Compound & Space group & System & Functional & Remark & Result \\
\hline
4H-carborundum & - & Sc on the Si site paired with O on the C site, on the hexagonal site of C and the quasi-cubic site of Si, net spin 1 μB at charge 0 and 0 μB at charge -1 & DD-r2SCAN & such barriers missed their lab check, and real ones can be far lower & classical electron trapping barrier from configuration-coordinate potential energy curves, defect charge 0 before capture 0.01 eV; Eb (Marcus), electron capture, q = 0 0.00 eV; Marcus-theory energy barrier to hole capture, initial charge -1 2.00 eV \\
gallium mononitride & - & Zn on the Ga site paired with Al on the Ga site, net spin 1 μB at charge 0 and 0 μB at charge -1 & HSE06 hybrid DFT & from an extrapolated curve; such barriers missed their lab check, and real ones can be far lower & classical h⁺ capture barrier (CCD curve crossing, q_initial = -1) 0.00 eV; Marcus-theory energy barrier to hole capture, initial charge -1 0.01 eV \\
beta-Ga2O3 & C2/m & C on O's site next to a vacancy of O, on the O site with 3 Ga neighbours at a mean 1.91 Å and the O site with 4 Ga neighbours at a mean 2.01 Å, net spin 1 μB at charge +1 and 0 μB at charge 0, in a metastable form at charge +1 & HSE06 hybrid DFT & one charge is never the lowest (negative U); such barriers missed their lab check, and real ones can be far lower & classical electron trapping barrier from configuration-coordinate potential energy curves, defect charge +1 before capture 0.05 eV; Eb (Marcus), electron capture, q = +1 0.07 eV \\
indium gallium zinc oxide & P2/m, no. 10 & Zn monovacancy paired with a Ga-on-Zn antisite defect, with its cations ordered, net spin 1 μB at charge 0 and 0 μB at charge -1 & HISS & one charge is never the lowest (negative U); such barriers missed their lab check, and real ones can be far lower & classical electron trapping barrier from configuration-coordinate potential energy curves, defect charge 0 before capture 0.32 eV; Eb (Marcus), electron capture, q = 0 0.38 eV; Marcus-theory energy barrier to hole capture, initial charge -1 0.00 eV \\
monoclinic hafnium(IV) oxide & - & Si on the Hf site paired with Nb on the Hf site, net spin 1 μB at charge 0 and 2 μB at charge -1, in a metastable form at charge -1 & DD-r2SCAN & from an extrapolated curve; such barriers missed their lab check, and real ones can be far lower & classical electron trapping barrier from configuration-coordinate potential energy curves, defect charge 0 before capture 0.02 eV \\
monoclinic ZrO2 & P21/c & interstitial C, net spin 0 μB at charge +2 and 1 μB at charge +1 & r2SCAN meta-GGA & one charge is never the lowest (negative U); the host also self-traps holes; such barriers missed their lab check, and real ones can be far lower & classical h⁺ capture barrier (CCD curve crossing, q_initial = +1) 0.30 eV; Marcus-theory energy barrier to hole capture, initial charge +1 0.45 eV \\
zinc-blende GaAs & F-43m & C on As's site next to a vacancy of As, net spin 0 μB at charge +2 and 1 μB at charge +1 & DD-r2SCAN & one charge is never the lowest (negative U); such barriers missed their lab check, and real ones can be far lower & classical h⁺ capture barrier (CCD curve crossing, q_initial = +1) 0.01 eV; Marcus-theory energy barrier to hole capture, initial charge +1 0.00 eV \\
diamond cubic Si & Fd-3m & Au on Si's site next to interstitial Mn, net spin 4 μB at charge 0 and 5 μB at charge -1 & r2SCAN meta-GGA & the carrier changes its orbital on the way; from an extrapolated curve; such barriers missed their lab check, and real ones can be far lower & classical h⁺ capture barrier (CCD curve crossing, q_initial = -1) 1.78 eV \\
rutile titanium(IV) oxide & P42/mnm, no. 136 & Hg on the Ti site, net spin 1 μB at charge -1 and 0 μB at charge -2 & DD-r2SCAN & one charge is never the lowest (negative U); depends on the cell's size; such barriers missed their lab check, and real ones can be far lower & classical electron trapping barrier from configuration-coordinate potential energy curves, defect charge -1 before capture 0.90 eV; Eb (Marcus), electron capture, q = -1 0.92 eV \\
α-aluminum(III) oxide & - & O monovacancy paired with C on the Al site, net spin 0 μB at charge +1 and 1 μB at charge 0, in a metastable form at charge 0 & DD-r2SCAN & one charge is never the lowest (negative U); from an extrapolated curve; such barriers missed their lab check, and real ones can be far lower & classical electron trapping barrier from configuration-coordinate potential energy curves, defect charge +1 before capture 1.37 eV \\
HfZrO4 & Pc & Sc on Hf's site next to a vacancy of O, on the O site with 2 Hf + 2 Zr neighbours at a mean 2.19 Å, net spin 1 μB at charge -2 and 0 μB at charge -3, in a metastable form at charge -3 & DD-r2SCAN & the pair isn't bound at some charges; such barriers missed their lab check, and real ones can be far lower & classical electron trapping barrier from configuration-coordinate potential energy curves, defect charge -2 before capture 0.04 eV; Eb (Marcus), electron capture, q = -2 0.05 eV \\
aluminium nitride & - & P on the N site, net spin 1 μB at charge +1 and 0 μB at charge 0 & DD-r2SCAN & from an extrapolated curve; such barriers missed their lab check, and real ones can be far lower & classical h⁺ capture barrier (CCD curve crossing, q_initial = 0) 0.19 eV \\
β-trisilicon tetranitride & - & N monovacancy paired with C on the Si site, on the N site with 3 Si neighbours at a mean 1.73 Å, net spin 0 μB at charge +1 and 1 μB at charge 0 & HSE06 hybrid DFT & such barriers missed their lab check, and real ones can be far lower & classical h⁺ capture barrier (CCD curve crossing, q_initial = 0) 0.92 eV; Marcus-theory energy barrier to hole capture, initial charge 0 1.08 eV \\
bixbyite diindium trioxide & Ia-3, no. 206 & interstitial F paired with an In monovacancy, on the In site with 6 O neighbours at a mean 2.19 Å, net spin 2 μB at charge 0 and 1 μB at charge -1 & DD-r2SCAN & the same atoms are lower as another defect; one charge is never the lowest (negative U); the host also self-traps holes; from an extrapolated curve; such barriers missed their lab check, and real ones can be far lower & classical h⁺ capture barrier (CCD curve crossing, q_initial = -1) 0.28 eV; Marcus-theory energy barrier to hole capture, initial charge -1 0.12 eV \\
hexagonal lanthanum sesquioxide & - & Sb on the La site, net spin 1 μB at charge -1 and 0 μB at charge -2, in a metastable form at charge -2 & HISS & one charge is never the lowest (negative U); such barriers missed their lab check, and real ones can be far lower & classical electron trapping barrier from configuration-coordinate potential energy curves, defect charge -1 before capture 0.01 eV; Eb (Marcus), electron capture, q = -1 0.01 eV \\
low quartz (silicon(IV) oxide) & - & interstitial Cu paired with B on the Si site, net spin 0 μB at charge 0 and 1 μB at charge -1 & DD-r2SCAN & one charge is never the lowest (negative U); from an extrapolated curve; such barriers missed their lab check, and real ones can be far lower & classical electron trapping barrier from configuration-coordinate potential energy curves, defect charge 0 before capture 0.14 eV; Eb (Marcus), electron capture, q = 0 0.17 eV \\
wurtzite ZnO & P63mc & As on O's site, net spin 0 μB at charge +3 and 1 μB at charge +2 & HISS & it has rearranged away from the named sites; the same atoms are lower as another defect; a lower electronic state was found; one charge is never the lowest (negative U); one vibration describes it poorly; such barriers missed their lab check, and real ones can be far lower & classical h⁺ capture barrier (CCD curve crossing, q_initial = +2) 0.07 eV \\